Relaxed structures from a DFT study of these cases:
- N on Si's site with added H near the interface of SiO2 on Si(001) (model 2)
- N on Si's site near the interface of SiO2 on Si(001) (model 2)

They can include metastable forms and reference structures, such as a clean host or a free molecule. Learned potentials proposed many of the starting structures, and made any amorphous part.

A periodic cell (H7NO84Si166, charge +1, net moment 1 μB), relaxed in r2SCAN:
258
Lattice="12.1738 0 0 0 12.1738 0 0.0833 -0.0539 29.9199" pbc="T T T"
H 12.14 8.139 0.068
Si 9.077 6.899 0.217
Si 7.039 10.698 0.547
Si 4.124 5.205 0.679
O 7.868 7.874 0.712
Si 0.949 0.365 0.83
O 8.632 5.515 0.932
H 3.536 1.185 1.146
Si 10.077 2.97 1.103
O 3.892 6.753 1.092
Si 11.175 7.704 1.092
Si 4.925 1.706 1.242
Si 0.041 4.057 1.221
O 2.056 11.378 1.168
Si 10.928 11.594 1.266
O 2.988 9.041 1.905
Si 7.339 8.799 1.973
Si 6.154 12.16 2.23
Si 1.143 2.295 2.31
Si 8.749 4.552 2.252
Si 4.751 3.712 2.382
Si 3.554 7.601 2.44
Si 9.944 1.103 2.484
Si 12.069 6.023 2.472
Si 11 9.597 2.465
Si 2.518 10.506 2.47
Si 5.6 7.954 3.546
Si 7.959 0.601 3.627
Si 6.748 4.234 3.551
Si 4.361 11.415 3.644
Si 2.969 2.958 3.691
Si 1.802 6.618 3.729
Si 9.068 9.128 3.671
Si 10.295 5.418 3.844
Si 0.633 10.151 3.839
Si 11.658 1.779 3.893
Si 6.134 6.083 4.93
Si 3.693 1.099 4.964
Si 7.351 2.42 4.969
Si 8.507 10.948 5.034
Si 2.408 4.785 5.076
Si 9.695 7.29 5.111
Si 4.92 9.629 5.079
Si 0.041 12.038 5.111
Si 10.994 3.627 5.192
Si 1.231 8.367 5.193
Si 5.539 1.746 6.297
Si 1.902 0.464 6.374
Si 9.117 3.005 6.441
Si 4.293 5.424 6.352
Si 7.869 6.666 6.428
Si 6.718 10.314 6.418
Si 10.348 11.504 6.428
Si 0.643 4.227 6.532
Si 11.571 7.811 6.539
Si 3.079 8.965 6.498
Si 4.949 3.556 7.643
Si 1.264 2.286 7.708
Si 6.117 12.139 7.742
Si 9.762 1.177 7.784
Si 8.494 4.843 7.789
Si 7.282 8.491 7.783
Si 10.948 9.691 7.809
Si 2.484 10.853 7.781
Si 3.629 7.126 7.899
Si 0.073 6.007 7.975
Si 3.166 2.787 8.94
Si 7.933 0.581 9.117
Si 11.62 1.794 9.124
Si 6.655 4.225 9.128
Si 5.46 7.887 9.142
Si 9.097 9.114 9.143
Si 0.619 10.337 9.131
Si 4.316 11.49 9.107
Si 10.303 5.462 9.168
Si 1.863 6.578 9.512
H 2.801 3.949 9.763
Si 3.723 1.109 10.462
Si 7.344 2.408 10.464
Si 11.118 3.685 10.462
Si 5.908 6.033 10.477
Si 9.657 7.301 10.51
Si 4.857 9.707 10.509
Si 8.522 10.947 10.499
Si 0.031 12.15 10.52
Si 1.178 8.57 10.565
N 2.223 5.488 10.933
Si 0.851 4.559 11.705
Si 3.872 5.582 11.727
Si 5.492 1.834 11.837
Si 9.209 3.029 11.785
Si 7.776 6.719 11.836
Si 6.674 10.396 11.841
Si 1.878 0.63 11.856
Si 11.469 7.995 11.881
Si 2.997 9.258 11.899
Si 10.358 11.543 11.87
Si 1.309 2.595 13.021
Si 4.767 3.738 13.043
Si 8.477 4.854 13.065
Si 9.717 1.191 13.186
Si 12.093 6.152 13.154
Si 3.631 7.41 13.177
Si 7.322 8.619 13.212
Si 6.023 0 13.252
Si 10.945 9.776 13.343
Si 2.412 11.026 13.365
Si 11.628 1.911 14.351
Si 6.645 4.323 14.427
Si 10.233 5.479 14.446
Si 1.745 6.83 14.426
Si 3.07 3.077 14.494
Si 5.486 8.013 14.509
Si 7.867 0.569 14.575
Si 9.101 9.205 14.707
Si 0.577 10.414 14.769
Si 4.264 11.555 14.752
Si 10.952 3.653 15.734
Si 2.534 5.034 15.668
Si 7.346 2.507 15.786
Si 6.321 6.236 15.782
Si 9.373 7.149 15.87
Si 12.141 0.249 15.95
Si 3.656 1.329 15.957
Si 1.12 8.432 16.024
Si 4.842 9.621 16.117
Si 8.465 11.033 16.149
O 7.838 6.662 16.405
Si 0.595 4.514 16.915
Si 4.202 6.077 17.016
Si 9.308 2.668 17.135
Si 10.092 0.342 17.207
Si 5.554 2.036 17.186
Si 11.453 7.32 17.151
Si 1.778 0.951 17.32
Si 3.196 8.274 17.298
Si 6.73 9.999 17.545
O 12.119 5.884 17.563
O 5.319 3.383 18.067
O 6.026 0.891 18.226
H 2.127 11.979 18.198
Si 1.448 3.032 18.485
O 9.1 3.438 18.593
O 11.29 8.035 18.587
Si 4.258 4.441 18.685
O 3.015 8.558 18.904
O 2.881 3.636 18.995
Si 6.004 11.655 19.01
O 9.943 10.2 19.113
Si 7.235 8.443 19.38
Si 10.501 11.698 19.368
O 6.233 7.153 19.506
O 8.793 7.929 19.488
Si 10.223 8.69 19.582
O 4.511 11.43 19.608
O 0.464 2.962 19.765
O 12.066 11.724 19.836
O 4.844 4.974 20.09
Si 8.88 3.255 20.199
O 7.05 11.735 20.249
O 7.88 2.014 20.438
Si 2.932 8.366 20.515
O 9.638 0.1 20.614
H 6.962 9.265 20.579
Si 5.361 6.392 20.667
O 2.321 0.077 20.8
O 10.295 2.921 20.898
O 1.427 7.952 20.932
Si 8.115 0.515 20.995
O 8.22 4.53 20.952
O 4.059 7.301 21.018
O 10.963 8.732 21.008
Si 3.647 11.318 20.969
Si 0.744 -0.033 21.168
Si 11.874 2.786 21.171
O 3.234 9.782 21.211
Si 12.19 7.952 21.731
O 0.141 1.345 21.751
O 11.704 6.417 21.812
O 6.295 6.008 21.941
O 4.559 11.753 22.219
O 0.1 3.887 22.261
Si 7.333 4.8 22.3
O 0.645 11.011 22.292
H 7.946 0.417 22.446
O 6.59 3.42 22.743
Si 12.003 5.314 22.943
O 0.139 8.657 23.192
O 8.253 5.223 23.57
Si 12.23 10.235 23.566
O 1.155 5.782 23.715
Si 4.609 0.016 23.77
O 4.977 1.58 23.762
O 10.714 10.759 23.79
O 10.814 5.313 24.019
Si 6.127 2.645 24.095
O 3.157 11.916 24.429
Si 9.426 4.791 24.61
O 5.721 11.388 24.612
O 9.558 3.178 24.738
O 7.346 1.851 24.826
O 8.214 10.634 24.776
O 0.967 10.523 24.879
O 3.24 5.196 25.014
O 5.611 6.34 24.969
O 6.328 8.867 24.953
Si 9.732 11.095 25.031
O 5.509 3.739 25.097
O 9.674 0.536 25.243
Si 1.655 5.382 25.185
Si 6.732 10.381 25.344
Si 8.845 1.915 25.447
Si 4.745 5.084 25.51
Si 2.398 10.981 25.498
O 0.974 3.956 25.602
Si 6.048 7.593 25.889
O 3.31 9.699 25.882
O 9.194 5.459 26.07
O 1.286 6.594 26.202
O 10.318 10.174 26.225
O 2.923 2.44 26.531
O 7.373 7.241 26.746
O 0.46 1.536 26.835
Si 1.388 2.889 26.758
O 4.85 7.895 26.931
O 2.17 11.747 26.901
O 8.774 2.217 27.034
O 6.672 10.522 26.978
O 4.723 5.135 27.13
H 3.631 2.61 27.163
Si 8.271 6.01 27.277
Si 3.725 8.985 27.285
O 12.018 8.476 27.498
Si 1.096 7.407 27.589
Si 11.137 9.853 27.568
Si 0.914 0.21 27.683
O 7.303 4.791 27.757
O 2.423 8.283 27.934
O 12.02 11.184 27.864
O 5.433 2.888 28.099
O 1.171 3.671 28.143
Si 5.772 4.482 28.155
O 5.519 0.266 28.288
O 4.416 10.036 28.324
Si 5.836 10.837 28.356
O 9.289 0.13 28.513
Si 8.882 1.7 28.544
O 9.147 6.562 28.531
O 0.932 6.255 28.74
O 10.011 9.759 28.76
Si 5.875 1.648 29.058
O 1.286 0.711 29.186
O 7.467 1.8 29.317
Si 1.326 4.763 29.297
O 9.888 2.623 29.414
O 5.504 5.091 29.622
Si 9.403 11.061 29.586
O 2.89 4.693 29.775

A periodic cell (H7NO84Si166, charge -2), relaxed in r2SCAN:
258
Lattice="12.1738 0 0 0 12.1738 0 0.0833 -0.0539 29.9199" pbc="T T T"
H 12.091 8.173 0.045
Si 9.06 6.937 0.207
Si 7.028 10.745 0.54
Si 4.097 5.232 0.675
O 7.841 7.914 0.665
Si 0.931 0.402 0.822
O 8.594 5.541 0.879
H 3.53 1.219 1.088
Si 10.063 2.998 1.088
O 3.835 6.782 1.055
Si 11.151 7.741 1.096
O 2.042 11.412 1.129
Si 4.912 1.752 1.217
Si 0.024 4.089 1.233
Si 10.909 11.627 1.249
Si 7.305 8.837 1.939
O 2.973 9.09 1.868
Si 6.144 0.047 2.215
Si 8.726 4.582 2.21
Si 1.13 2.322 2.308
Si 4.729 3.744 2.375
Si 3.527 7.643 2.416
Si 9.915 1.131 2.464
Si 12.051 6.063 2.471
Si 10.976 9.642 2.463
Si 2.504 10.553 2.45
Si 6.742 4.266 3.52
Si 5.582 8.001 3.493
Si 7.934 0.652 3.635
Si 9.011 9.189 3.622
Si 4.345 11.49 3.61
Si 2.951 2.995 3.695
Si 1.792 6.672 3.719
Si 10.248 5.458 3.805
Si 0.622 10.208 3.82
Si 11.627 1.796 3.87
Si 6.135 6.125 4.868
Si 3.668 1.146 4.985
Si 7.311 2.47 4.979
Si 9.62 7.348 5.037
Si 4.937 9.714 5.01
Si 8.484 10.99 5.037
Si 10.945 3.648 5.135
Si 2.384 4.832 5.064
Si 0.03 12.086 5.121
Si 1.214 8.431 5.18
Si 5.494 1.822 6.336
Si 4.316 5.487 6.28
Si 1.87 0.53 6.414
Si 9.101 3.031 6.434
Si 7.845 6.695 6.407
Si 11.478 7.88 6.425
Si 3.109 9.103 6.404
Si 6.689 10.359 6.422
Si 10.332 11.531 6.429
Si 0.578 4.249 6.466
Si 1.211 2.363 7.735
Si 4.887 3.658 7.676
Si 3.688 7.272 7.715
Si 6.072 0.02 7.753
Si 9.732 1.193 7.782
Si 8.489 4.869 7.783
Si 12.106 6.074 7.789
Si 7.273 8.524 7.78
Si 10.947 9.708 7.799
Si 2.476 10.911 7.796
Si 2.953 3.316 8.973
Si 1.922 6.398 9.003
Si 7.901 0.592 9.123
Si 11.585 1.753 9.139
Si 6.657 4.259 9.125
Si 5.438 7.949 9.135
Si 9.111 9.102 9.138
Si 10.325 5.42 9.167
Si 0.662 10.195 9.152
Si 4.237 11.695 9.151
N 2.438 4.853 9.335
Si 3.574 1.426 10.466
Si 7.261 2.404 10.48
Si 10.988 3.587 10.527
Si 6.097 6.126 10.485
Si 9.754 7.295 10.501
Si 1.301 8.292 10.489
Si 4.837 9.819 10.485
Si 8.523 10.943 10.494
Si 0.045 12.068 10.505
H 3.179 5.102 11.268
Si 0.701 4.319 11.698
Si 9.115 2.957 11.802
Si 6.682 10.377 11.844
Si 1.845 0.613 11.877
Si 5.44 1.83 11.866
Si 7.923 6.727 11.851
Si 11.583 7.886 11.869
Si 3.036 9.164 11.862
Si 10.37 11.488 11.872
Si 4.399 5.533 11.983
Si 1.2 2.511 13.098
Si 8.512 4.82 13.108
Si 12.116 5.989 13.123
Si 9.72 1.136 13.206
Si 3.716 7.383 13.217
Si 7.351 8.603 13.219
Si 6.019 -0.023 13.252
Si 4.955 3.662 13.262
Si 10.989 9.693 13.312
Si 2.419 10.956 13.319
Si 11.61 1.799 14.448
Si 1.782 6.734 14.367
Si 3.055 3.043 14.48
Si 10.261 5.445 14.503
Si 7.869 0.525 14.589
Si 6.785 4.269 14.59
Si 5.541 7.989 14.56
Si 9.144 9.15 14.7
Si 4.255 11.507 14.737
Si 0.6 10.345 14.754
Si 2.53 4.982 15.685
Si 10.961 3.598 15.784
Si 3.654 1.293 15.945
Si 7.419 2.431 15.889
Si 6.356 6.217 15.858
Si 9.379 7.106 15.902
Si 12.147 0.136 16.011
Si 1.153 8.348 15.967
Si 4.862 9.597 16.138
Si 8.494 10.981 16.141
O 7.842 6.698 16.524
Si 0.597 4.494 16.947
Si 4.204 6.037 17.028
Si 11.484 7.299 17.123
Si 10.109 0.259 17.248
Si 5.55 1.985 17.196
Si 9.372 2.585 17.205
Si 1.788 0.913 17.336
Si 3.203 8.231 17.283
Si 6.758 9.974 17.549
O 12.12 5.865 17.615
O 5.289 3.333 18.078
H 2.159 11.973 18.248
O 5.985 0.863 18.29
Si 1.445 3.003 18.498
O 11.332 8.094 18.538
O 9.155 3.353 18.677
Si 4.244 4.405 18.692
O 2.993 8.534 18.902
Si 6.025 11.609 19.026
O 2.869 3.61 19.056
O 9.873 10.159 19.22
Si 7.275 8.394 19.342
O 8.825 7.833 19.438
Si 10.477 11.65 19.401
O 6.248 7.122 19.5
Si 10.231 8.635 19.558
O 4.536 11.339 19.633
O 0.458 2.908 19.795
O 12.049 11.656 19.874
O 4.868 4.927 20.1
Si 8.909 3.208 20.267
O 7.051 11.712 20.29
Si 2.935 8.325 20.501
O 7.887 1.993 20.55
Si 5.371 6.358 20.644
H 7.056 9.195 20.572
O 9.649 0.087 20.664
O 2.327 0.017 20.809
Si 8.12 0.472 21.044
O 10.31 2.895 21.013
O 8.247 4.509 20.986
O 4.064 7.26 21.002
O 1.438 7.902 20.954
O 10.959 8.641 20.997
Si 3.653 11.257 20.974
Si 11.899 2.736 21.209
O 3.235 9.726 21.239
Si 0.749 12.086 21.176
Si 12.191 7.891 21.724
O 0.166 1.29 21.785
O 11.72 6.348 21.802
O 6.301 5.998 21.937
O 4.55 11.721 22.232
O 0.156 3.828 22.309
Si 7.335 4.796 22.305
O 0.664 10.954 22.305
H 7.949 0.339 22.494
O 6.584 3.422 22.759
Si 12.02 5.266 22.948
O 0.111 8.604 23.192
O 8.242 5.231 23.586
Si 12.223 10.184 23.563
O 1.152 5.785 23.726
Si 4.593 0.01 23.769
O 4.959 1.577 23.759
O 10.711 10.734 23.782
O 10.817 5.282 24.013
Si 6.112 2.64 24.097
O 3.137 11.915 24.426
Si 9.422 4.782 24.607
O 5.706 11.4 24.625
O 9.54 3.166 24.711
O 7.326 1.841 24.831
O 8.203 10.633 24.761
O 6.314 8.878 24.943
O 0.962 10.476 24.878
O 3.238 5.206 25.015
O 5.601 6.351 24.956
Si 9.725 11.085 25.016
O 5.494 3.739 25.098
O 9.664 0.528 25.219
Si 1.654 5.395 25.195
Si 6.723 10.389 25.345
Si 8.834 1.906 25.434
Si 4.744 5.093 25.507
Si 2.383 10.97 25.492
O 0.978 3.966 25.605
Si 6.046 7.601 25.877
O 3.315 9.702 25.875
O 9.203 5.446 26.071
O 1.288 6.611 26.204
O 10.305 10.165 26.211
O 2.915 2.461 26.58
O 7.386 7.245 26.705
O 0.455 1.548 26.811
Si 1.374 2.907 26.777
O 4.86 7.91 26.931
O 2.148 11.745 26.887
O 8.783 2.228 27.013
O 6.674 10.531 26.973
O 4.728 5.164 27.122
H 3.621 2.655 27.208
Si 8.279 6.023 27.271
Si 3.734 9.001 27.286
O 12.021 8.497 27.485
Si 1.095 7.426 27.596
Si 11.122 9.865 27.564
Si 0.899 0.224 27.674
O 7.299 4.817 27.755
O 11.999 11.203 27.834
O 2.428 8.3 27.927
O 5.43 2.919 28.078
O 1.114 3.697 28.143
O 5.518 0.298 28.246
Si 5.767 4.511 28.162
O 4.419 10.064 28.308
Si 5.843 10.87 28.36
O 9.277 0.144 28.481
Si 8.884 1.716 28.53
O 9.152 6.6 28.508
O 0.928 6.276 28.738
O 9.992 9.779 28.743
Si 5.866 1.674 29.043
O 1.266 0.737 29.164
O 7.462 1.831 29.281
Si 1.307 4.778 29.313
O 9.891 2.64 29.386
O 5.488 5.128 29.616
Si 9.389 11.087 29.579
O 2.889 4.701 29.727

A periodic cell (H7NO84Si166, charge -2), relaxed in r2SCAN:
258
Lattice="12.1738 0 0 0 12.1738 0 0.0833 -0.0539 29.9199" pbc="T T T"
H 12.167 8.202 0.091
Si 9.114 6.972 0.235
Si 7.028 10.752 0.54
Si 4.117 5.253 0.699
O 7.905 7.964 0.682
Si 0.949 0.407 0.846
O 8.649 5.588 0.934
H 3.544 1.239 1.107
Si 10.095 3.023 1.11
O 3.859 6.803 1.082
Si 11.209 7.778 1.133
Si 4.929 1.768 1.234
O 2.044 11.413 1.189
Si 0.054 4.108 1.252
Si 10.923 11.648 1.284
O 2.999 9.105 1.918
Si 7.364 8.874 1.968
Si 6.169 0.062 2.226
Si 8.785 4.608 2.25
Si 1.166 2.336 2.321
Si 4.755 3.761 2.397
Si 9.956 1.169 2.507
Si 12.093 6.08 2.496
Si 3.568 7.659 2.45
Si 11.024 9.678 2.518
Si 2.526 10.564 2.508
Si 6.787 4.268 3.523
Si 5.638 8.018 3.494
Si 7.963 0.652 3.646
Si 4.374 11.521 3.634
Si 2.981 3.003 3.724
Si 1.831 6.681 3.749
Si 9.065 9.164 3.662
Si 11.685 1.822 3.911
Si 10.312 5.466 3.853
Si 0.664 10.226 3.915
Si 6.206 6.139 4.85
Si 3.697 1.168 5.03
Si 7.345 2.478 4.992
Si 4.999 9.737 4.999
Si 8.547 10.991 5.031
Si 2.423 4.843 5.095
Si 9.763 7.346 5.118
Si 11.026 3.674 5.194
Si 1.253 8.412 5.24
Si 0.105 12.144 5.211
Si 4.388 5.474 6.252
Si 5.523 1.838 6.367
Si 9.158 3.015 6.43
Si 7.911 6.706 6.389
Si 3.17 9.133 6.378
Si 6.751 10.373 6.407
Si 10.386 11.509 6.447
Si 1.94 0.616 6.55
Si 0.654 4.278 6.564
Si 11.627 7.768 6.608
Si 3.859 7.304 7.632
Si 4.934 3.689 7.707
Si 8.525 4.861 7.737
Si 6.123 0.013 7.75
Si 9.779 1.18 7.783
Si 7.333 8.541 7.755
Si 11.002 9.678 7.817
Si 2.504 10.891 7.819
Si 1.338 2.5 7.939
Si 0.108 5.981 8.078
H 2.639 6.894 8.392
Si 7.945 0.575 9.125
Si 6.732 4.25 9.107
Si 5.526 7.952 9.127
Si 9.142 9.105 9.133
Si 4.296 11.62 9.133
Si 11.613 1.75 9.167
Si 10.288 5.411 9.163
Si 0.691 10.146 9.18
Si 3.2 3.313 9.269
Si 1.53 5.788 10.098
N 3.077 4.858 10.201
Si 6.134 6.106 10.435
Si 3.643 1.288 10.487
Si 7.245 2.37 10.462
Si 10.81 3.545 10.486
Si 9.722 7.287 10.499
Si 4.848 9.771 10.486
Si 8.523 10.925 10.493
Si 0.047 12.037 10.511
Si 1.241 8.259 10.588
Si 4.208 5.357 11.512
Si 0.386 4.411 11.742
Si 9.028 2.923 11.842
Si 6.68 10.343 11.839
Si 1.839 0.591 11.853
Si 5.459 1.756 11.874
Si 7.901 6.721 11.855
Si 11.485 7.947 11.915
Si 3.011 9.155 11.851
Si 10.35 11.5 11.872
Si 1.212 2.536 13.02
Si 3.61 7.204 12.986
Si 4.834 3.665 13.08
Si 8.447 4.808 13.096
Si 9.679 1.122 13.208
Si 11.955 6.091 13.224
Si 7.303 8.573 13.214
Si 10.922 9.73 13.344
Si 2.397 10.945 13.308
Si 6.016 12.093 13.261
Si 1.745 6.708 14.329
Si 11.582 1.847 14.385
Si 3.03 3.047 14.429
Si 5.43 7.859 14.418
Si 6.654 4.277 14.483
Si 10.149 5.416 14.54
Si 7.84 0.498 14.598
Si 9.083 9.137 14.709
Si 0.573 10.354 14.742
Si 4.228 11.472 14.724
Si 2.484 4.96 15.659
Si 7.338 2.447 15.806
Si 10.907 3.586 15.786
Si 6.277 6.188 15.806
Si 3.615 1.284 15.894
Si 9.315 7.102 15.914
Si 1.139 8.344 15.927
Si 12.12 0.178 15.958
Si 4.81 9.506 16.039
Si 8.446 10.961 16.144
O 7.761 6.674 16.476
Si 0.551 4.489 16.928
Si 4.159 6.009 16.999
Si 5.506 1.978 17.143
Si 11.447 7.301 17.083
Si 10.065 0.265 17.209
Si 9.283 2.58 17.166
Si 1.755 0.936 17.3
Si 3.173 8.202 17.251
Si 6.695 9.909 17.489
O 12.088 5.872 17.581
O 5.243 3.288 18.08
O 5.978 0.817 18.177
H 2.12 11.985 18.201
Si 1.409 3.014 18.486
O 11.328 8.125 18.483
O 9.077 3.339 18.642
Si 4.218 4.39 18.676
O 2.974 8.531 18.866
Si 5.98 11.58 18.948
O 2.829 3.622 19.046
O 9.86 10.166 19.197
Si 7.264 8.373 19.304
O 8.823 7.831 19.384
Si 10.457 11.66 19.369
O 6.251 7.093 19.48
Si 10.225 8.64 19.519
O 4.497 11.377 19.592
O 0.427 2.911 19.783
O 12.026 11.668 19.848
O 4.846 4.922 20.077
Si 8.857 3.197 20.24
O 7.042 11.686 20.181
O 7.833 1.983 20.53
Si 2.925 8.33 20.469
H 7.053 9.182 20.529
O 9.615 0.1 20.62
Si 5.359 6.348 20.626
O 2.297 0.029 20.785
O 1.431 7.907 20.932
Si 3.629 11.277 20.942
Si 8.073 0.451 20.985
O 10.269 2.886 20.964
O 8.213 4.5 20.969
O 4.058 7.268 20.966
O 10.952 8.625 20.958
Si 11.855 2.737 21.191
O 3.227 9.739 21.194
Si 0.721 12.094 21.156
Si 12.184 7.893 21.705
O 0.125 1.292 21.766
O 11.722 6.35 21.803
O 6.277 5.988 21.928
O 4.529 11.743 22.196
O 0.098 3.825 22.299
Si 7.325 4.798 22.304
O 0.64 10.96 22.282
H 7.875 0.279 22.428
O 6.589 3.425 22.779
Si 12.009 5.266 22.953
O 0.096 8.615 23.167
O 8.248 5.252 23.567
Si 12.217 10.192 23.552
Si 4.591 0.01 23.743
O 1.158 5.757 23.721
O 4.968 1.574 23.753
O 10.712 10.746 23.793
O 10.815 5.301 24.026
Si 6.109 2.643 24.114
O 3.139 11.917 24.408
Si 9.412 4.806 24.612
O 5.707 11.378 24.572
O 9.522 3.189 24.72
O 8.208 10.652 24.759
O 7.321 1.849 24.86
O 0.97 10.477 24.857
O 3.248 5.254 25.04
O 5.64 6.346 24.982
O 6.34 8.875 24.95
Si 9.728 11.103 25.028
O 5.471 3.738 25.105
O 9.668 0.548 25.223
Si 1.657 5.405 25.203
Si 6.726 10.397 25.331
Si 8.834 1.923 25.453
Si 4.753 5.106 25.528
Si 2.388 10.974 25.479
O 0.999 3.972 25.624
Si 6.066 7.609 25.899
O 3.322 9.709 25.86
O 9.191 5.477 26.072
O 1.263 6.627 26.195
O 10.303 10.189 26.229
O 2.941 2.473 26.586
O 0.478 1.56 26.84
Si 1.401 2.916 26.798
O 7.394 7.272 26.754
O 4.863 7.922 26.93
O 2.154 11.749 26.873
O 8.805 2.241 27.031
O 6.66 10.567 26.954
O 4.744 5.177 27.142
H 3.647 2.653 27.217
Si 8.295 6.046 27.302
Si 3.737 9.016 27.277
O 12.016 8.51 27.496
Si 1.091 7.439 27.595
Si 11.124 9.883 27.582
Si 0.921 0.227 27.689
O 7.317 4.836 27.78
O 12.013 11.214 27.843
O 2.427 8.313 27.912
O 5.446 2.939 28.096
O 5.513 0.325 28.25
O 1.15 3.706 28.165
Si 5.784 4.529 28.185
O 4.417 10.086 28.294
Si 5.842 10.896 28.353
O 9.302 0.16 28.506
O 9.184 6.608 28.535
Si 8.904 1.73 28.552
O 0.937 6.287 28.736
O 10.007 9.799 28.769
Si 5.879 1.69 29.058
O 1.308 0.716 29.183
O 7.476 1.842 29.291
Si 1.328 4.798 29.327
O 9.912 2.651 29.41
O 5.508 5.147 29.639
Si 9.395 11.104 29.61
O 2.909 4.735 29.743
